First-principles data

- V3W3Mo2 (Immm, #71), (010) surface plane, film thickness 4.4 Å: DFT-HSE06 (remark: doubtful: the k-mesh, or the interpolation on it, may be too coarse) density of states within about 0.2 eV of the Fermi level 0.841 states/eV per atom